Q: What does DFT-LDA give for SnSiTe2F2 (space group Pmn21)?
A: The E_f is -1.25 eV atom⁻¹.